DFT results

With DFT (PBEsol), we obtain for Al/Al(111), single adatom at an A-type step with alternating Al and Bi edge atoms (remark: the same calculation in r2SCAN+rVV10 missed its lab check on metal adatoms; the adatom is metastable, as it's lower once it enters or rearranges the surface; the added element's arrangement is assumed) an adsorption energy of the adatom attached to the step from the lower terrace, free-atom reference (negative = bound) of -3.452 eV.

Calculations on the reaction of HCl with GaCl2(H2O)–OGa(OH)2(H2O) (model compound for Ga2O3) that cleaves the Ga–O linkage in aqueous solution (3 further explicit waters, etchant at 1 mol/L, its parts already together, a path on which the metal first binds the new group) with PBE0-D3(BJ)/SMD//B3LYP-D4 (remark: this method missed its lab check; the change with temperature is unreliable; the metal has fewer neighbors than in many solids, so may react far more easily than its film; the metal may hold too few waters; ωB97M-V's barriers on metals are below measured ones; forms with a further bridge, which can be much lower, were left out) yield a log10 of the reaction rate per bond in 1/s from the Eyring equation at 80 °C with the preassociated etchant complex at 1 M of 6.4.

Calculations on a short-circuited Ru(0001)/Hf0.5Zr0.5O2(111)/Ru(0001) capacitor with a polar Pca2_1 film (6 cation planes thick, ordered alloy, hcp Ru strained to fit the film, abrupt single-domain model, polarization counted from cubic fluorite, with Sn in place of all the outermost cations at its top interface, polarized toward the top interface) with HSE06 band edges on the r²SCAN+rVV10 line-up (remark: this method missed its lab check) yield an n-type SBH (polarization away from the interface) of 2.26 eV, a conduction-band offset from the electrode Fermi level (P toward the interface) of 2.55 eV, a hole Schottky barrier height with polarization pointing away from the interface of 3.52 eV and a Φp (P pointing toward the interface) of 3.23 eV.

Calculations on the point defect Cd_Ge in diamond-cubic Ge (Fd-3m) (in its lowest form at each charge) with DD-r²SCAN yield a charge-state -1 relaxation volume, Fermi level pinned to the valence band edge of 11.1 Å^3, a relaxation volume at charge -1, Fermi level at the bottom of the conduction band of 3.4 Å^3, a rate of change of the formation energy with equibiaxial tensile strain in (001), charge -1, Fermi level at the top of the valence band of -67 meV/%, a strain derivative of the defect formation energy for uniaxial stress along [110] (tensile strain positive), charge state -1, EF at the VBM, minimum over defect orientations of -58 meV/% and an upper limit over orientations of the formation energy vs. tensile strain slope, uniaxial stress along [110], charge -1, Fermi energy at the valence band edge of -8 meV/%.

Calculations on CH2CH2OH(ads) on CO-precovered Mo(110) with a CO areal density of 10.7 × 10^14 cm⁻² (1.12 nm² cell) with rev-vdW-DF2 yield an O–H bond distance in the adsorbate of 0.98 Å.

Calculations on a short-circuited Ru(0001)/ZrO2(111)/Ru(0001) capacitor with a polar Pca2_1 film (6 cation planes thick, hcp Ru strained to fit the film, abrupt single-domain model, polarization counted from cubic fluorite, with 1/2 N added for each outermost cation at its top interface, polarized toward the top interface, at the interface that the polarization points toward) with r²SCAN+rVV10 (remark: not checked against measurements) yield an areal number density of film Zr to electrode Ru contacts of 28.4 per nm², a minimum distance between Zr in the film and Ru in the electrode of 2.86 Å and a mean contact distance d(Zr_film–Ru_electrode) of 3.39 Å.

With PBEsol ΔSCF on HSE06 geometries, we obtain for a Ga atom (bonded to 4 N at 1.93 to 1.99 Å; 3.4 Å from the defect's centre; 4.2 Å into the GaN from the interface at the N face (000-1) of GaN) at interstitial H (charge +1; 5.4 Å into the GaN from the interface at the N face (000-1) of GaN) in a stack of Al2SiO5-covered GaN(0001) (remark: atoms' shifts narrowly missed their lab check; one small model of the interface) an EB(Ga 2p, with defect) − EB(Ga 2p, same atom without defect) of 0.36 eV, a Ga 2p initial-state shift referenced to the same atom without the defect of 0.36 eV and a contribution of final-state screening to the gallium 2p XPS shift compared with the same atom without the defect of 0.00 eV.

With r2SCAN meta-GGA, we obtain for an In atom (neighbours O at 2.07, 2.10, 2.17 and 2.21 Å; H at 1.82 Å; nearest metal Zn at 3.13 Å; 1.82 Å from the defect) at an O vacancy holding two H (charge 0; as two H on metals; the missing O was bonded to 1 In and 3 Zn; nearest metals In at 2.0 Å, Zn at 2.1 Å, Zn at 2.1 Å, Zn at 2.3 Å and In at 3.3 Å) in a-In-Zn-O (cation ratio In:Zn = 1:3) (remark: not checked against measurements; a learned potential made the glass; with the core hole its sign may differ) an initial-state contribution to the In 1s binding energy shift from the average over In atoms in the defect-free film of 0.06 eV and an initial-state indium 1s core-electron binding energy minus that of the same atom without the defect of 0.60 eV.

Calculations on the Zn_Si–Na_i complex in diamond cubic Si (net spin 1 μB at charge 0 and 0 μB at charge -1) with HSE06 hybrid DFT yield a (−/0) charge transition level above the VBM of 0.30 eV and a (−/0) charge transition level below the CBM of 0.84 eV.

With HSE06//r²SCAN+rVV10, we obtain for the reaction NH2(surface) + HCl(g) → Cl(surface) + NH3(g) on GaN(10-10), with one NH2 on each top Ga and one H on each top N, after replacing 2.0 NH2 per nm² by Cl (0.99 nm² cell) (remark: not checked against measurements) a mean differential reaction energy over the range from zero to this coverage of -1.15 eV and a ΔEr averaged over the coverage interval starting at 1.0 nm⁻² and ending at this coverage of -1.15 eV.

Calculations on the Y_Hf–H_i complex in ordered Hf0.5Zr0.5O2 (Pc) (polar orthorhombic phase, Hf and Zr in alternate (001) planes, charge -1, spin 1/2, about C1 symmetry) with r²SCAN on HSE06 geometries (remark: this charge is never the stable one) yield a combined contribution of all hydrogen atoms to the net spin magnetisation of 0.23 electrons, a combined contribution of all hafnium atoms to the net spin magnetisation of 0.06 electrons, a combined contribution of all oxygen atoms to the net spin magnetisation of 0.27 electrons, a combined contribution of all yttrium atoms to the net spin magnetisation of 0.02 electrons and a combined contribution of all zirconium atoms to the net spin magnetisation of 0.42 electrons.

With LAK on r²SCAN geometries, we obtain for an In atom (neighbours O at 2.04, 2.07, 2.09, 2.11 and 2.34 Å; nearest metal Zn at 3.04 Å; 3.65 Å from the defect) at an O vacancy holding one H (charge 0; as H on metal; the missing O was bonded to 1 In and 2 Ga; nearest metals Ga at 1.8 Å, Ga at 2.2 Å, In at 2.4 Å, In at 3.2 Å and In at 3.7 Å) in a-InGaZnO4 model prepared by cooling at 3 K/ps (remark: not checked against measurements; a learned potential made the glass; it may ionize in a larger cell; the isotropic part lacks core polarization; this form is never the stable one in HSE06) an isotropic part of the ¹¹⁵In hyperfine tensor of 161 MHz, a smallest-magnitude eigenvalue of the In-115 hyperfine matrix of 159 MHz, a middle eigenvalue of the In-115 hyperfine matrix (ordered by magnitude) of 159 MHz and a principal hyperfine parameter Aii of ¹¹⁵In (largest in magnitude) of 165 MHz.

With one-shot HSE06 on r²SCAN+rVV10 orbitals and geometries, we obtain for an m-Hf0.5Zr0.5O2 (-111) slab in vacuum (P21/c, 6 cation layers) (Hf and Zr in alternate planes, bare, doped with 1 Mg for Hf and 1 O vacancy per 44 Å² cell, dopants in the second cation layer) (remark: not checked against measurements; includes a move of the O vacancy to the surface; the k-mesh can miss a band edge) an ionisation energy at the face closer to the dopants of 6.86 eV, an ionisation potential of the surface furthest from the dopants of 7.58 eV, a depth of the conduction band minimum below the vacuum level of the face near the dopants of 1.80 eV, a far-side electron affinity of 2.51 eV and a calculated VBM–CBM gap (counting any surface states) of 5.1 eV.

Calculations on boron hopping between interstitial positions in WN (Pm-3m) (under 1 bar each of B2H6 and H2, as if the solution stayed dilute and no compound formed) with r²SCAN + harmonic transition-state theory (remark: not checked against measurements; a lower path may have been missed; beyond the dilute limit, so only a formal value) yield a log₁₀[Φ/(atoms m⁻¹ s⁻¹)] at 100 °C of -41.6, a log₁₀[Φ/(atoms m⁻¹ s⁻¹)] at 400 °C of -10.5 and a log₁₀[Φ/(atoms m⁻¹ s⁻¹)] at 800 °C of 4.1.

With HSE06 hybrid DFT, we obtain for Ga at the Si site near the Si3N4-on-Al0.25Ga0.75N polar-face interfaces (1.7 Å into the amorphous Si3N4 from interface 1, the metal face, (0001), of Al0.25Ga0.75N against Si3N4, at a site bonded to 4 N) (remark: one site in one model; this method missed its lab check) a Fermi level position above the Al0.25Ga0.75N VBM where the stable charge state changes between 0 and -1 of 1.01 eV, a distance below the Al0.25Ga0.75N CBM of the Fermi level at which charge states 0 and -1 have equal formation energy of 2.71 eV, a (0/-1) charge transition level above the a-Si3N4 VBM of 0.34 eV and an EC − Et (0/-1, a-Si3N4) of 4.10 eV.

With PBEsol on r²SCAN+rVV10 geometries, we obtain for a shorted capacitor of polar (Pca21) Hf0.5Zr0.5O2 (001) between Ti-ended TiN(111) electrodes (8 cation planes thick, ordered alloy, rock-salt TiN strained to fit the film, abrupt single-domain model, polarization counted from cubic fluorite, with 1/2 O added and 1/2 H added for each outermost cation at its top interface, polarized toward the top interface) (remark: not checked against measurements; the reference film became distorted at an interface) a ΔΦBn (top interface, vs. stoichiometric interface) of 0.60 eV.